[r2SCAN] melt-quenched amorphous InGaZnO4 (quench rate 270 K/ps), O atom (neighbours Ga at 1.89 Å (which has 4 O), In at 2.06 Å (5 O), In at 2.07 Å (5 O); 2.47 Å from the defect) at interstitial H (charge -1; as H on metal; nearest metals Ga at 1.8 Å, Zn at 1.8 Å, Zn at 2.0 Å, Ga at 2.7 Å and In at 3.5 Å) (remark: not checked against measurements; a learned potential made the glass; usually not the lowest form at this charge; without the cell's charged background, about 0.2 eV higher per unit of positive charge; with the core hole its sign may differ): initial-state oxygen 1s core-electron binding energy minus its mean value in the film without defects = -0.14 eV, initial-state contribution to the O 1s binding energy shift, referenced to the same atom with no defect present = -0.77 eV
[r2SCAN] amorphous In-Ga-Zn-O (In:Ga:Zn = 3:2:1), O atom (bonded to 1 In, 2 Ga and 1 Zn; to 1 In and 2 Ga without the defect; 2.99 Å from the defect) at an O vacancy holding one H (charge -1; as H on metal; the missing O was bonded to 2 In and 1 Zn; nearest metals In at 2.0 Å, Zn at 2.3 Å, In at 2.5 Å, Ga at 2.8 Å and Ga at 3.4 Å) (remark: not checked against measurements; a learned potential made the glass; it may ionize in a larger cell; metals trap two of the electrons, and in HSE06 such forms are almost never as stable as charge +1; without the cell's charged background, about 0.2 eV higher per unit of positive charge; with the core hole its sign may differ): initial-state oxygen 1s core-electron binding energy minus its mean value in the film without defects = 0.58 eV, initial-state contribution to the O 1s binding energy shift, referenced to the same atom with no defect present = 0.12 eV
[r2SCAN] amorphous In-Ga-Zn-O (In:Ga:Zn = 2:1:2), O atom (bonded to 3 In and 1 Ga; to 1 In, 1 Ga and 1 Zn without the defect; 2.53 Å from the defect) at an O vacancy holding two H (charge 0; as two H on metals; the missing O was bonded to 2 In, 1 Ga and 1 Zn; nearest metals Zn at 1.9 Å, In at 2.2 Å, Ga at 2.3 Å, In at 2.6 Å and Zn at 3.1 Å) (remark: not checked against measurements; a learned potential made the glass; includes a lasting rearrangement of the glass; with the core hole its sign may differ): initial-state oxygen 1s core-electron binding energy minus its mean value in the film without defects = -0.24 eV, initial-state contribution to the O 1s binding energy shift, referenced to the same atom with no defect present = 0.10 eV
[r2SCAN] amorphous form of Ga2O3, O atom (bonded to 3 Ga; 3.84 Å from the defect) at an O vacancy (charge 0; the missing O was bonded to 3 Ga; nearest metals Ga at 1.5 Å, Ga at 1.6 Å, Ga at 2.5 Å, Ga at 3.3 Å and Ga at 3.3 Å) (remark: not checked against measurements; a learned potential made the glass; with the core hole its sign may differ): initial-state oxygen 1s core-electron binding energy minus its mean value in the film without defects = -0.10 eV, initial-state contribution to the O 1s binding energy shift, referenced to the same atom with no defect present = -0.13 eV
[r2SCAN] amorphous In-Ga-Zn-O (In:Ga:Zn = 3:1:2), O atom (bonded to 3 In and 1 Zn; 3.90 Å from the defect) at an O vacancy holding two H (charge 0; as two H on metals; the missing O was bonded to 2 In and 1 Ga; nearest metals Ga at 1.8 Å, In at 2.1 Å, In at 2.4 Å, Ga at 3.4 Å and Zn at 3.5 Å) (remark: not checked against measurements; a learned potential made the glass; with the core hole its sign may differ): initial-state oxygen 1s core-electron binding energy minus its mean value in the film without defects = -0.16 eV, initial-state contribution to the O 1s binding energy shift, referenced to the same atom with no defect present = -0.02 eV
[r2SCAN] amorphous In-Ga-Zn-O (In:Ga:Zn = 1:1:2), O atom (bonded to 1 In and 3 Zn; 3.20 Å from the defect) at an O vacancy holding one H (charge +1; as H on metal; the missing O was bonded to 1 Ga and 2 Zn; nearest metals Ga at 1.8 Å, Zn at 2.0 Å, Zn at 2.5 Å, Zn at 3.5 Å and Zn at 3.7 Å) (remark: not checked against measurements; a learned potential made the glass; without the cell's charged background, about 0.2 eV higher per unit of positive charge; with the core hole its sign may differ): initial-state oxygen 1s core-electron binding energy minus its mean value in the film without defects = 0.29 eV, initial-state contribution to the O 1s binding energy shift, referenced to the same atom with no defect present = 0.41 eV
[r2SCAN] amorphous In-Ga-Zn oxide (In:Ga:Zn = 4:1:1), O atom (bonded to 1 In, 1 Ga and 1 Zn; 2.40 Å from the defect) at interstitial H (charge -1; as H on metal; nearest metals Zn at 1.7 Å, Ga at 1.7 Å, Zn at 2.3 Å, Zn at 2.7 Å and Ga at 3.1 Å) (remark: not checked against measurements; a learned potential made the glass; usually not the lowest form at this charge; without the cell's charged background, about 0.2 eV higher per unit of positive charge; with the core hole its sign may differ): initial-state oxygen 1s core-electron binding energy minus its mean value in the film without defects = -0.24 eV, initial-state contribution to the O 1s binding energy shift, referenced to the same atom with no defect present = -0.39 eV
[r2SCAN] a-In-Ga-O (cation ratio In:Ga = 1:1), O vacancy holding one H (charge +1) (remark: not checked against measurements; a learned potential made the glass; without the cell's charged background, about 0.2 eV higher per unit of positive charge; with the core hole its sign may differ; some sites include a lasting rearrangement of the glass): average over 12 defect sites of the mean initial-state O 1s core-level binding-energy shift of O atoms within 4 Å of the defect, relative to the same atoms without the defect = 0.07 eV, initial-state chemical shift of the O 1s binding energy (average for neighbouring O atoms up to 4 Å from the defect, relative to their own defect-free values, lower end of the range over 12 sites) = -0.03 eV, initial-state O 1s core-electron binding energy shift (ΔCEBE) from the same atoms in the defect-free host, averaged over O within 4 Å of the defect, maximum of 12 sites sampled = 0.21 eV